r2SCAN+rVV10 run on substitutional OH2 on the S site in a freestanding 2H-MoS2 monolayer (remark: the same atoms are lower as another defect; a lower bound, as the guest's own compounds aren't counted; not checked against measurements) finished: E_f (q = 0), Mo-rich, μ_O from O2 gas and μ_H from H2 gas = -0.98 eV, E_f (q = 0), S-rich, μ_O from O2 gas and μ_H from H2 gas = 0.40 eV
HSE06 ΔSCF on r2SCAN geometries run on amorphous multicomponent oxide with In, Ga and Zn cations in a mole ratio of 2:1:2, In atom (with a share of the trapped electrons; neighbours O at 2.19, 2.22, 2.40 and 2.44 Å; nearest metal Zn at 2.94 Å; 1.94 Å from the defect) at an O vacancy with one H 2.2 Å away (charge -1; as H on metal; the missing O was bonded to 1 In and 3 Zn; the metals nearest to the vacant site are Zn at 1.5 Å, In at 1.9 Å, Zn at 2.4 Å, Zn at 2.5 Å and Zn at 3.7 Å) (remark: not checked against measurements; a learned potential made the glass; metals trap two of the electrons, and in HSE06 such forms are almost never as stable as charge +1; without the cell's charged background, about 0.2 eV higher per unit of positive charge) finished: ΔBE(In 3d) relative to the In mean in the defect-free film = -0.22 eV
HISS run on defect complex of an oxygen vacancy and an added sulfur atom near the a-Al2O3/a-InGaZnO4 heterointerface, depth in a-Al2O3 = 5.1 Å, relative to interface 1 (remark: one site in one model; the passivant doesn't stay bonded at the defect; the defect moves or rebonds away from this site; includes a wider rearrangement of the stack; an unsure charge correction; the same calculation in HSE06 missed its lab check) finished: trap energy E_T − E_V for the +6/+4 transition, with respect to the a-InGaZnO4 valence band = 1.75 eV
HSE06-D3(BJ)//r2SCAN+rVV10 run on hydroxylated monoclinic ZrO2(-111) with 2.3 terminal OH, 2.3 bridging OH and 2.3 H2O per nm², reaction O-H* + AlMe2(OiPr) → O-AlMe(OiPr)* + CH4 (first ligand exchange), surface supercell of 1.33 nm² (remark: not checked against measurements; other bonds change too) finished: energy of adsorption before reaction, with negative values for bound states = -2.56 eV
HSE06 (relaxed in HSE06) run on F on O's site in amorphous InGaZnO4 (cooled at 3 K/ps), at an O site originally bonded to Ga at 1.85 Å, Zn at 2.03 Å, Zn at 2.07 Å, Zn at 2.09 Å (remark: a learned potential made the glass; not checked against measurements; one site in one model) finished: Fermi level, counted upwards from the conduction band minimum, at which the ion takes two electrons and parts into a neutral O vacancy and a distant ion (charge +1) = 0.89 eV
HSE06 run on β-silicon nitride, C-Hf pair (C_Si–Hf_Si), net spin moment: 1 μB for charge -1, 0 μB for charge -2 (remark: it has rearranged away from the named sites) finished: ΔQ (-1/-2) = 6.08 amu^½ Å, maximum displacement of any atom between the q = -1 and q = -2 geometries = 1.16 Å
r2SCAN run on Ti2AlN (P63/mmc), K migration by the vacancy mechanism, on Al's site, paired with a vacancy of Al finished: Bader atomic charge of potassium in the transition-state configuration = 0.40 e, K magnetic moment at the saddle point = 0 μB, saddle-point relaxation volume = 13.4 Å³, d_min(K-Ti) at the TS = 2.77 Å, d_min(K-Al) at the TS = 3.06 Å
HSE06 run on hexagonal La2O3 (P-3m1), Al on La's site next to Sr on La's site, charge 0, spin 1/2, about C1 symmetry, nucleus: O with 1 Al at 1.79 Å and 3 La at 2.49 to 3.24 Å, 2.74 Å from the atom with the most spin (remark: a lower, rearranged state exists) finished: ¹⁷O principal hyperfine coupling constant (smallest in magnitude) = 0.73 MHz, intermediate-magnitude principal value of the ¹⁷O hyperfine tensor = 1.29 MHz, ¹⁷O A-tensor eigenvalue of largest magnitude = -55.3 MHz, core contribution to the ¹⁷O Fermi contact term = 16.1 MHz
PBE0-D3(BJ)/SMD//B3LYP-D4 run on Si-C bond scission of SiF3-CH2Cl by water in aqueous solution (cluster model of an as-made or plasma-exposed low-k film), neat H₂O, associative path, 3 added explicit H₂O (remark: this method missed its lab check; the change with temperature is unreliable) finished: per-bond log10 TST rate (rate in s⁻¹) in water alone at T = 80 °C = -8.4, per-bond log10 TST rate (rate in s⁻¹) in water alone at T = 160 °C = -6.0
optB88-vdW//rev-vdW-DF2 run on reaction CoCp2(g) + 20/3 O3(g) → Co(s) + 10 CO2(g) + 5 H2(g) (remark: this method missed its lab check, putting depositions too far uphill) finished: electronic energy of reaction = -50.42 eV, ΔG_rxn (200 °C, each gas at 1 bar) = -55.20 eV, ΔG_rxn (300 °C, each gas at 1 bar) = -56.10 eV, ΔG_rxn (400 °C, each gas at 1 bar) = -56.99 eV
DD-PBE0 on HSE06 geometries run on monoclinic hafnia (P2_1/c, no. 14), Sn-Ti pair (Sn_Hf–Ti_Hf), charge +1, spin 1/2, about C1 symmetry, nucleus: Ti with 7 O at 1.89 to 2.24 Å, part of the defect, 2.06 Å from the atom with the most spin (remark: transition-metal guests' couplings missed their lab check; the orbital term is left out, and may be large) finished: A_dip(⁴⁷Ti) (A∥ = A_iso + 2A_dip) = -0.27 MHz
HSE06-D3(BJ)//r2SCAN+rVV10 with a ωB97M-V cluster correction run on 4H-SiC(0001), with one OH on each top Si atom, reaction O-H* + Si2Cl6 → O-Si(SiCl3)Cl2* + HCl (first ligand exchange; SiCl3 = trichlorosilyl), 0.98 nm² cell (remark: r2SCAN+rVV10 missed its lab check on barriers; on the hexagonally stacked one of this polytype's two terraces) finished: transition-state energy above the adsorbed reactants = 1.74 eV, saddle-point energy relative to the reactant asymptote = 1.13 eV, reverse activation energy relative to the adsorbed products = 1.67 eV, overall barrier E_b (biggest climb from any state to a downstream state, up to and including desorption) = 1.74 eV
optB88-vdW//rev-vdW-DF2 run on (CH3)2NNH2* → CH3N(CH2)NH2* + H* on EtCp-precovered Rh(111) (1.9 EtCp/nm²), A = 1.57 nm² (remark: the same calculation in rev-vdW-DF2 missed its lab check on clean surfaces' barriers; the clean surface's cell may differ in width) finished: E_TS(covered) − E_TS(clean), both relative to the gas phase = 0.48 eV
transition-state theory with Eckart tunneling on ωB97M-V//ωB97X-D3(BJ) run on the gas-phase insertion SiH(CH3)3 + SiF2 → CH3SiH(CH3)SiF2CH3 (remark: this method missed its lab check on rates; may be far slower at low pressure) finished: log₁₀[k_∞(100 °C)/(cm³ molec⁻¹ s⁻¹)] = -34.4, log₁₀[k_∞(200 °C)/(cm³ molec⁻¹ s⁻¹)] = -30.2, log₁₀[k_∞(300 °C)/(cm³ molec⁻¹ s⁻¹)] = -27.5, log₁₀[k_∞(400 °C)/(cm³ molec⁻¹ s⁻¹)] = -25.6
RPBE on r2SCAN+rVV10 geometries run on ferroelectric orthorhombic (Pca2_1) HfO2(111) sandwiched between short-circuited Au(111) electrodes, thickness 6 cation planes, fcc-Au strained in plane to the ferroelectric, atomically sharp interfaces, monodomain, polarization with respect to the cubic fluorite phase (remark: not checked against measurements; the electrode is strained by up to 7.7%; an electrode reconstructed) finished: out-of-plane electric field E_z inside the film (negative if antiparallel to P) = -3.5 MV/cm
r2SCAN with a full core hole run on amorphous Ga-Zn-O with Ga:Zn = 1:5, O atom (neighbours Ga at 1.93 Å (which has 4 O), Zn at 1.99 Å (4 O), Zn at 2.06 Å (5 O), Zn at 2.16 Å (4 O)), quenched sample no. 6, free of defects, convolved with a 1 eV broadening function, energies calibrated on the observed peak of ZnO (remark: such values missed their lab check; a learned potential made the glass) finished: photon energy at which the O K-edge absorption cross section first reaches 0.25 Mb = 532.42 eV, absorption-weighted mean photon energy ⟨E⟩ at the O K edge from 528 to 548 eV = 538.40 eV, O K-edge NEXAFS peak energy (sole peak) = 534.6 eV
r2SCAN+rVV10 run on anatase TiO2:Nd,F (1 Nd replacing Ti, 1 F replacing O, 16-formula-unit cell), minimum-energy configuration among those examined, symmetry P1, at zero applied stress (remark: not checked against measurements; 4f levels left out) finished: fraction of O character at the top of the valence band = 0.96, fractional contribution of titanium to the conduction band edge = 0.98
r2SCAN on r2SCAN+rVV10 geometries run on hydroxylated anatase TiO2(001) surface (4.7 terminal OH/nm²), surface O atom (bonded to Ti, and to Si of the adsorbate; accepting an H bond from O; 0.1 Å above the adsorbate-free surface's top heavy atom) beside the adsorbed product of the step O-H* + SiH(NMe2)3 → O-SiH(NMe2)2* + HNMe2, at a coverage of 0.78/nm² (remark: the real surface's full reconstruction is left out; the product may have lower forms) finished: initial-state Bader charge of O (no core hole) = -1.41 e, final-state partial charge on O from Bader analysis, including the charge of the core hole = -0.84 e
HSE06 run on cubic boron nitride, vanadium substituting for B, net spin moment: 1 μB for charge +1, 2 μB for charge 0 (remark: such values missed their lab check) finished: luminescence band width at 0 K for capture of an electron by the defect with charge +1 = 0.61 eV, FWHM at 0 K of the luminescence from hole capture by a centre of charge 0 = 0.58 eV
detailed balance with unit sticking on optB88-vdW//rev-vdW-DF2 run on ZrCp2Cl2 adsorbed on Si-terminated ZrSi2(021) (axes c < a < b) (remark: the same calculation in rev-vdW-DF2 missed its lab check on binding energies) finished: log10 of the desorption rate constant in s⁻¹ at 200 °C = 6.0, log10 of the desorption rate constant in s⁻¹ at 300 °C = 8.0, log10 of the desorption rate constant in s⁻¹ at 400 °C = 9.4
HSE06 on r2SCAN geometries run on amorphous multicomponent oxide with In, Ga and Zn cations in a mole ratio of 3:2:1, Ga atom (bonded to 5 O at 1.84 to 2.09 Å), undefected host, quenched structure no. 8 (remark: such values missed their lab check; a learned potential made the glass; the sign means little, as η is near 1) finished: nuclear quadrupole coupling constant C_Q of ⁷¹Ga = 17.7 MHz
PBEsol on HSE06 geometries run on epitaxial Al0.25Ga0.75N on GaN(0001) with no misfit strain relaxation, interstitial H (charge -1; 2.3 Å into the GaN from the interface at the N face (000-1) of GaN; nearest its centre are H at 0.0 Å, Ga at 1.8 Å and Ga at 1.8 Å) in a stack (remark: atoms' shifts narrowly missed their lab check; one small model of the interface; the alloy is an ordered stand-in) finished: defect-induced initial-state Ga 2p binding-energy shift averaged over 3 atoms 1.8 Å from the defect center = -0.65 eV, defect-induced initial-state N 1s binding-energy shift averaged over 3 atoms 2.3 Å from the defect center = -0.49 eV, defect-induced N 1s XPS binding energy shift in the initial-state approximation, averaged over the 2 atoms forming the lower-valued of 2 sets located 2.4 Å from the center of the defect = -0.74 eV, defect-induced N 1s core-level binding energy shift (initial-state approximation, single atom at 2.4 Å from the defect centre, higher-valued of 2 groups there) = -0.71 eV, defect-induced initial-state Ga 2p binding-energy shift averaged over 3 atoms 2.6 Å from the defect center = -0.31 eV, change in initial-state Ga 2p binding energy caused by the defect at one atom 3.7 Å from its centre = -0.41 eV
r2SCAN run on Ru (P63/mmc), cleavage through a sheet of Co on Ru sites in the (0001) plane, 15.79 Co per nm² or 1 per primitive cell of the plane, neutral cell, cut between atomic planes 2.13 Å apart, with Co on the relaxed surface after cleaving finished: workfunction (of the face with Co) = 4.39 eV
HSE06 run on zinc selenide (ZnSe), Se monovacancy (V_Se), net spin moment: 0 μB for charge +2, 1 μB for charge +1 (remark: one charge is never the lowest (negative U); such values missed their lab check) finished: lattice relaxation energy in charge state +2, starting from the relaxed structure of charge state +1 = 1.05 eV